Calculated properties

| Crystal | Case | Method | Remark | Result |
|---|---|---|---|---|
| substitutional nitrogen impurity (N_O) in amorphous InGaZnO$_{4}$ prepared by melt quenching at 270 K/ps | O site originally coordinated by two Ga at 1.90 and 2.04 Å and two In at 2.12 and 2.30 Å | DD-PBE0 | a learned potential made the glass; not checked against measurements, and a related check on crystals missed; a single hole may be bound too weakly; one site in one model | effective electron correlation energy (U) -0.65 eV |
| interstitial H near the interface of SiO2 on 4H-SiC(1-100) | 5.6 Å into the amorphous SiO2 from interface 2, bonded to 1 O at charge +1, bonded to 1 Si at charge -1 | HISS | one site in one model; the H stays a proton, with its electrons on the stack's own atoms; the same calculation in HSE06 missed its lab check | effective electron correlation energy, U_eff, of the defect in charge state 0 -1.25 eV |